According to DFT (PBEsol), TiTa$_5$W$_6$ (Immm, #71) has a wavenumber of the lowest-lying optical phonon at the Brillouin zone centre (negative if imaginary) of 112.4 cm⁻¹.